- H-saturated Si(100)-2×1 (two H per dimer, one on each Si), reaction Si-H* + Al(NMe2)3 → Si-Al(NMe2)2* + HNMe2 (ligand exchange on a hydrogen-ended surface), simulation cell of area 1.18 nm²: transition-state theory on HSE06-D3(BJ)//r2SCAN+rVV10 (remark: not checked against measurements) decadic logarithm of the unimolecular rate constant (s⁻¹) for reaction of the adsorbed complex at 100 °C 3.5, decadic logarithm of the unimolecular rate constant (s⁻¹) for reaction of the adsorbed complex at 200 °C 5.5, decadic logarithm of the unimolecular rate constant (s⁻¹) for reaction of the adsorbed complex at 300 °C 6.8, decadic logarithm of the unimolecular rate constant (s⁻¹) for reaction of the adsorbed complex at 400 °C 7.7